Simulation summary

formula; symmetry; system; method; remark; result
monoclinic Al₇BN₈; Cm, monoclinic; Zn interstitial (Znᵢ), ordered alloy; DD-RSH-CAM; -; "d_min(Zn–N), q = +2 1.93 Å; d_min(Zn–B), q = 0 1.93 Å"
zinc-blende boron nitride; -; Zn on the B site; HSE; this charge state isn't settled; "d_min(Zn–N), q = +1 1.80 Å; off-centre displacement of the Zn atom at charge +1 0.03 Å; d_min(Zn–N), q = -1 1.81 Å; off-centre displacement of the Zn atom at charge -1 0.00 Å"